First-principles data

GaAs in F-43m, Tl on Ga's site at the extrinsic stacking fault on (111), charge 0 / r²SCAN (VASP) / ΔV_rel at a site remote from the fault plane 13.1 Å3
the gas-phase protolysis IrH(CO)4 + HCOOH → Ir(HCOO)(CO)4 + H2 / ωB97X-D3(BJ) / r(Ir–H) of the reacting bond in the first reactant 1.62 Å / MBO(Ir–H) for the reacting bond in the first reactant 0.76 / q_Hirshfeld(Ir) in the first reactant -0.02 e / internuclear distance of the reacting H–O bond in the second reactant 0.97 Å / second-reactant Mayer bond order for the H–O bond that undergoes reaction 0.95
substitutional defect N_O in an unsupported BiOCl sheet one monolayer thick / r²SCAN+rVV10 (remark: such values missed their lab check) / (+2/−1) charge transition level above the VBM 0.57 eV / (+2/−1) charge transition level below the CBM 2.63 eV / vacuum-referenced (+2/-1) charge transition level -7.14 eV
isolated neutral Ne–Au diatomic system, lowest electronic state located, positive if the negative end points away from Au / scalar-relativistic r²SCAN / net electric dipole at a pair distance of 0.25 Å 0.65 D / net electric dipole at a pair distance of 0.3 Å -1.25 D / net electric dipole at a pair distance of 0.35 Å -1.47 D / net electric dipole at a pair distance of 0.4 Å 2.99 D / net electric dipole at a pair distance of 0.45 Å 2.93 D / net electric dipole at a pair distance of 0.5 Å 3.21 D
F-covered amorphous HfO₂ (6.7 F atoms/nm²), reaction HfCl* + 3 F* → Hf vacancy + HfF3Cl(g) at a top Hf atom (originally bonded to 5 F and 1 O), surface unit cell of 1.19 nm² / r²SCAN+rVV10 (remark: not checked against measurements; one patch of a glass that a learned potential made; the surface is metastable, as it has a lower form) / desorption energy of the volatile etch product 4.28 eV
Ti(NH₃)F₃(a) → Ti(NH₂)F₃(a) + H(a) on TiN(100)-N/Ti / harmonic transition-state theory on RPBE//rev-vdW-DF2 / log10(k_f/s⁻¹) at 200 °C 5.3 / log10(k_f/s⁻¹) at 300 °C 6.3 / log10(k_f/s⁻¹) at 400 °C 7.1 / log10 of the reverse rate coefficient in s⁻¹ per surface site at 300 °C, for unit coverages of the reacting species 1.5
antipolar orthorhombic (Pbca) Hf₀.₅Zr₀.₅O₂ with Sn on 6.25% of cation sites and uncompensated O vacancies on 3.12% of O sites, stress-free, Hf₁₅Zr₁₅Sn₂O₆₂ SQS supercell, one configuration / r²SCAN+rVV10 / effective number of nearest neighbors of O 3.4 / average bond length of O 2.138 Å
SiHF₂* → SiHF* + F* step on the Ni-terminated δ-Ni₂Si(100) slab (axes b < a < c) / harmonic transition-state theory on RPBE//rev-vdW-DF2 / log10(k_f/s⁻¹) at 200 °C 0.2 / log10(k_f/s⁻¹) at 300 °C 2.4 / log10(k_f/s⁻¹) at 400 °C 3.9 / log10 of the reverse rate coefficient in s⁻¹ per surface site at 300 °C, for unit coverages of the reacting species 8.9
amorphous SiO2 with 4.1 OH per nm², band of the symmetric C-H stretch of CH3 bonded to C (one mode per cell) at the reacting site after the step O-H* + Si(nPr)(OMe)3 → O-Si(nPr)(OMe)2* + MeOH, 1.5 nm² cell / r²SCAN+rVV10 (remark: one small patch, and a learned potential made the glass; the product may have lower forms) / average bond length for the stretching mode 1.093 Å / longitudinal interatomic force constant (Cartesian IFC) of the bond 29.7 eV/Å²
amorphous phase of In-Ga-Zn-O with 1:1:2 cation stoichiometry, In atom (with a share of the trapped electrons; neighbours O at 2.14, 2.15 and 2.26 Å; nearest metal Zn at 2.53 Å; 2.33 Å from the defect) at an O vacancy holding one H (charge -1; as H on metal; the missing O was bonded to 1 In, 1 Ga and 2 Zn; nearest metals Zn at 2.1 Å, In at 2.3 Å, Zn at 2.3 Å, Ga at 2.5 Å and Ga at 3.4 Å) / r²SCAN (remark: such values missed their lab check, which had only other elements; a learned potential made the glass; metals trap two of the electrons, and in HSE06 such forms are almost never as stable as charge +1; includes a lasting rearrangement of the glass) / ¹¹⁵In quadrupolar coupling constant C_Q -320 MHz / quadrupolar asymmetry parameter η_Q 0.43
anatase polymorph of TiO₂ with 2 Ga and 2 Ta incorporated substitutionally at Ti sites for every 8 formula units, lowest-energy configuration found, relaxed to zero stress, space group C2/m, parent anatase axes with a ≤ b / PBEsol (remark: not checked against measurements) / a-axis length 3.771 Å / unit cell parameter b 3.798 Å / lattice parameter c 9.839 Å / cell volume divided by the number of formula units 35.23 Å3 / maximum deviation from 90° of the angles between lattice vectors 0.1 °
CH₃F* → CH₃* + F* on the Si-terminated Mo₃Si(110) surface / r²SCAN+rVV10//rev-vdW-DF2 (remark: not checked against measurements) / energy change of the surface reaction, each species adsorbed on its own -1.87 eV
4H-SiC in P63mc, Mg on Si's site next to interstitial H, 4H polytype, charge 0, spin 1/2, on the quasi-cubic site of Si, about C1 symmetry, nucleus: Si with 4 C at 1.85 to 1.89 Å, 1.85 Å from the atom with the most spin, the higher in isotropic coupling's size of 2 such / HSE06 (remark: the isotropic part lacks core polarization) / ²⁹Si principal hyperfine coupling constant (smallest in magnitude) 28.5 MHz / ²⁹Si principal hyperfine coupling constant (intermediate in magnitude) 31.9 MHz / ²⁹Si A-tensor eigenvalue of greatest magnitude 33.2 MHz
bond scission in CCHCHC* to give CHCHC* and C* on the C49-TiSi₂(021) slab terminated by Si atoms (bulk cell with a < c < b) / rev-vdW-DF2 (remark: this method missed its lab check) / activation energy from the adsorbed reactant 1.37 eV
amorphous InGaZnO4 with 6.9 OH per nm², N atom (in C6H18N3Ti; bonded to 2 C and Ti, and to Ga of the surface) of the adsorbed product of the step O-H* + Ti(NMe2)4 → O-Ti(NMe2)3* + HNMe2, coverage 0.86 per nm² / PBEsol ΔSCF on r²SCAN+rVV10 geometries (remark: not checked against measurements; one small patch, and a learned potential made the glass; the surface is metastable, as it has a lower form; the product may have lower forms) / N 1s XPS chemical shift vs. N bonded to 2 C and Ti in gas-phase Ti[N(CH3)2]4 0.48 eV
Si(100)-(2×1), with one Cl on each dimer atom, then modified (Cl replaced by F: 5.1 per nm²), recoil ejection of F from the surface, kick along the outward normal to the F atom, which has 1 F-Si bond to the surface and lies 0.42 Å below the highest atom, 1.18 nm² cell at 0 K / r²SCAN (remark: this method missed its lab check on differences between elements' cohesive energies) / single-point removal energy of neutral F with no geometry optimization 5.72 eV
gaseous SnMe(NH2), name: amido(methyl)tin / ωB97M-V without VV10//ωB97X-D3(BJ) (remark: not checked against measurements) / rotationally averaged electronic polarisability in the static limit 10.4 Å3
the third transition state in the aqueous cleavage of the Si-O bond of Si(OH)2(O⁻)-OSiH3 (a cluster model of SiO2 in an alkali) by acid hydrolysis with H3O⁺, 3 further explicit waters, etchant at 1 mol/L, associative path; at this point: Si-O breaks and H transfer / ωB97M-V/SMD//B3LYP-D4 / Wiberg bond index of the Si–O bond to the leaving group 0.41 / central Si atomic charge (IAO) 1.87 e / IAO partial charge of the leaving oxygen atom -0.92 e
AlN, arsenic interstitial, defects of charge -1 at 1×10²⁰ cm⁻³, no scattering by free electrons or holes, mean over crystal directions / r²SCAN + T-matrix and Boltzmann transport (remark: this method missed its lab check on dopants that give free carriers; the defect's scattering is probably a little low; rough, as an atom is too loosely held to be harmonic) / LTC at room temperature with a 20 nm boundary MFP 23.4 W/(m K) / LTC at room temperature with a 100 nm boundary MFP 40.6 W/(m K) / LTC at room temperature with a 1000 nm boundary MFP 53.0 W/(m K)
reaction Ru(CH2CHCHCH2)(PhEt)* → Ru(CH2CHCHCH)(PhEt)* + H* on Ru(0001) precovered with 7.5 NH per nm², 1.59 nm² cell, PhEt: ethylbenzene / harmonic transition-state theory on RPBE//rev-vdW-DF2 (remark: may be too fast, as any rise to the separated fragments isn't counted) / log10 of the reactive sticking probability at 300 °C, assuming no blocking by the layer -30.3
hydroxylated α-Al2O3(0001), with 15.3 bridging OH per nm², band of the Si-H stretch of SiH2 bonded to Cl and O (2 modes per cell) at the reacting site after the step O-H* + SiH2Cl2 → O-SiH2Cl* + HCl, 1.4 nm² cell / PBEsol (remark: not checked against measurements; the product may have lower forms; rough, from few k-points) / absolute IR intensity A per cell (E ∥ surface, both directions summed) 350 km/mol
the reaction H2* → 2 H* on Mo(321) precovered with 5.4 SiCl per nm², 1.11 nm² cell / harmonic transition-state theory on optB88-vdW//rev-vdW-DF2 (remark: the same calculation in rev-vdW-DF2 missed its lab check on clean surfaces' barriers; the layer is metastable) / log10 of the reactive sticking probability at 300 °C, assuming no blocking by the layer -0.4
Re(0001) at a terrace loading of 3.8 Br/nm², etch step *ReBr + *Br → ReBr2(g) (the Re is an adatom, and takes Br from the terrace), surface unit cell of 1.05 nm² / RPBE//r²SCAN+rVV10 (remark: not checked against measurements; a higher saddle may lie on the way; the open-shell product is less sure) / overall barrier including desorption (largest rise from any state to a later one) 4.61 eV
β-ZrF₄ (1̄11) surface, reaction ZrBr2* + F* + HBr(g) → ZrBr3* + HF(g) at a top Zr atom (originally bonded to 6 F), surface unit cell of 1.80 nm² / ωB97M-V//r²SCAN+rVV10 (remark: not checked against measurements; a state may be metastable) / ΔE of ligand uptake 0.49 eV